crystal; symmetry; functional; atomic volume [Å³/atom]
Zr4N4AtI3; Fmm2; PET-MAD-S 1.6+D3(BJ) (machine-learned potential); 24
VTa2Si2 (vanadium tantalum silicide); P4/mbm; mBEEF; 15
Nb5WSn2 intermetallic; P-4m2; PET-OMAD-S (machine-learned potential); 18
V5Cr4Ni intermetallic; P4/mmm; PET-OMat-S (machine-learned potential); 12
RbLiSnCl6 (rubidium lithium tin chloride); P312; r²SCAN; 30
Ba2CdB2O6; C2/m; r2SCAN+D3(BJ)+SOC; 13
Ti3AlGa intermetallic; Cm; PET-OMat-S (machine-learned potential); 16
Ba3Cu4Sb4 (barium copper antimonide); C2/m; PET-MAD-S 1.6 (machine-learned potential); 27